When thermal ALD of Al3Ti on Al-terminated Al3Ti(110) from Ti(CH3)Cl3, then Al(C2H5)3 (doses: 10 Pa for 2 s then 100 Pa for 10 s, with 5 s purges) is calculated with a mean-field microkinetic model on RPBE//rev-vdW-DF2 (worse than guessing on published processes) (remark: this model missed its lab check; the model has no sink for the precursor's carbon, so any that stays limits growth; saturation is unsure, as dense layers rebuild the surface; the cycles deposit an excess of the co-reactant's metal; the co-reactant alone keeps depositing its own metal), the net Al deposition per ALD cycle at 400 °C is 2.8 atoms/nm² and the net Ti deposition per ALD cycle at 400 °C is 0.0095 atoms/nm².